compound & space group & system & method & remark & energy of substitution [eV] \\
\hline
RhCu$_3$Al$_6$ & P3m1 & In replacing Al (site 1 of 6), 1 of 18 replaced & OFR2 & doubtful: it includes the strain energy of another functional's geometry & 0.58 \\